1. Mo2Co3Pt [P-6m2]: MACE-MPA-0 (machine-learned potential) bulk modulus B 214 GPa
2. PtN2 [Pa-3], +2.4% biaxial strain in the (001) plane: GW (G0W0@r2SCAN) theoretical smallest valence-to-conduction band gap at the same k-point 1.726 eV
3. ordered InSeBr0.5I0.5 [Cm]: LDA (remark: doubtful: it relaxed to a cell whose proportions differ from the given one's by over 8%) theoretical smallest valence-to-conduction band gap at the same k-point 1.095 eV
4. ordered Mg1.5Cd0.5InBi [Fmmm]: r²SCAN ρ_calc 6.856 g/cc, average nearest-neighbour interatomic distance 3.129 Å, lattice constant a 8.625 Å, unit-cell parameter b 9.069 Å, cell parameter along the c axis 10.32 Å, mean interatomic distance between magnesium and its 12 nearest neighbouring atoms 3.308 Å
5. V3Mo3N4 [P4mm]: PBEsol ρ_calc 8.123 g/cc, average nearest-neighbour interatomic distance 2.057 Å, lattice constant a 2.879 Å, cell parameter along the c axis 12.25 Å, average distance from the V site to its 5 nearest neighbors 2.055 Å
6. Cd4S2SeTe [I-42m]: HSE06 V/N 29 Å³/atom
7. TiAgF6 [P-1], +1.5% biaxial strain in the (001) plane: LDA maximum spin magnetic moment on a single atom 0.568 Bohr magnetons
8. Mg5SSe4 [Immm], at 6 GPa: r²SCAN maximum first-shell bond length around sulfur 2.640 Å, (V − V0)/V0 -7.152 %
9. Pb2HfSnO6 [R3]: r²SCAN directional harmonic mean hole mass ⟨1/mh*⟩⁻¹ 0.772 mₑ
10. MgY3C [Pm-3m], ε_[110] = +2%, uniaxial: r²SCAN (remark: without LO-TO splitting) highest Γ-point phonon frequency 298 cm-1
11. In5PBi2Sb2 [R3m], lattice parameters set to Ga5PBi2Sb2 values: HSE06 density of electronic states g(E) within roughly 0.2 eV on either side of the Fermi level 0.024 states/eV per atom
12. Sn4Se5 [I4/m]: r²SCAN bulk modulus B 44 GPa
13. Be2SnZn2Te5 [Imm2]: HSE06 theoretical bandgap energy 1.1 eV
14. Ca2Cu2NAs [P-6m2]: PET-OMAD-S (machine-learned potential) (remark: without LO-TO splitting) highest Γ-point phonon frequency 329 cm-1
15. MnGaGe [P4/nmm], ε_[100] = -0.8%, uniaxial: HSE06 lowest zone-center optical phonon frequency (negative if imaginary) 81.26 cm-1
16. Cd3WN4 [I-42m]: PET-MAD-S 1.6 (machine-learned potential) ΔHf -0.1 eV per atom
17. ordered CaAl0.5In1.5O4 [Pm]: r2SCAN+D4 electron effective mass m* 0.34 mₑ
18. Mg4YSc3Ir2 [Amm2], (010) in-plane biaxial strain of -2.25%, no out-of-plane cell relaxation: r²SCAN average nearest-neighbour interatomic distance 2.878 Å, min. Sc–1NN distance 2.703 Å, maximum first-shell bond length around scandium 2.811 Å
19. TiCoAl2 [P4/mmm]: PBEsol ΔHf -0.4 eV per atom
20. Co2RuSi2 [I4/mmm], (001)-plane biaxial strain: +2%: PBEsol magnetization M 0.2 μB per atom
21. NaBe4As3 [P4/mmm]: GW (G0W0@HSE06) theoretical bandgap energy 1.0 eV
22. PtNi3 [R-3m]: HSE06 (remark: doubtful) V/N 13 Å³/atom
23. MoRuCu [I4mm]: r²SCAN V/N 14 Å³/atom
24. Mg3HfZrTiN6 [C2]: LDA (VWN) (remark: doubtful: it includes the strain energy of another functional's geometry) mixing enthalpy with respect to C2/m Mg3HfTi2N6 and C2/m Mg3HfZr2N6 11.27 meV atom⁻¹
25. nickel nitride [P-6m2], lattice parameters set to Mn3N values: PET-OMat-S (machine-learned potential) lowest zone-center optical phonon frequency (negative if imaginary) 121.1 cm-1
26. BaPtWO6 [P312]: PBEsol ΔHf -1.9 eV per atom
27. Ta3AlC [Cmcm]: PBEsol θD from elastic constants 379.8 K
28. CaPbSeO6 [P312]: SevenNet-0 (machine-learned potential) ΔHf -1.3 eV per atom
29. ordered Rb1.5K0.5Te [P-4m2]: PBEsol ΔHf -1.0 eV per atom
30. Sc3Ga [Pm-3m]: PBEsol (remark: without LO-TO splitting) highest Γ-point phonon frequency 262 cm-1
31. NaIn2I3 [Immm], (010)-plane biaxial strain: -1.5%: r²SCAN lattice constant a 4.652 Å, unit-cell parameter b 6.881 Å, cell parameter along the c axis 14.53 Å, ρ_calc 4.522 g/cc, average nearest-neighbour interatomic distance 3.282 Å, min. Na–1NN distance 3.185 Å
32. Ca2In2S5 [P-3m1], (0001) in-plane biaxial strain of +1.6%, no out-of-plane cell relaxation: LDA elastic strain energy 4.496 meV atom⁻¹, direction-averaged in-plane stress σip (positive for tension) 1.815 GPa